First-principles data

According to r²SCAN, an O atom (bonded to 1 Ga and 2 Zn; 3.13 Å from the defect) at interstitial H (charge -1; as a hydroxyl; nearest metals Zn at 2.4 Å, Ga at 2.4 Å, Ga at 2.4 Å, Zn at 2.5 Å and Ga at 2.6 Å) in amorphous Ga-Zn-O with Ga:Zn = 2:1 (remark: not checked against measurements; a learned potential made the glass; metals trap two of the electrons; includes a lasting rearrangement of the glass; without the cell's charged background, about 0.2 eV higher per unit of positive charge; with the core hole its sign may differ) has an initial-state O 1s binding-energy shift (relative to its element's mean in the defect-free film) of -0.31 eV and an initial-state O 1s binding-energy shift (relative to the same atom without the defect) of 0.28 eV.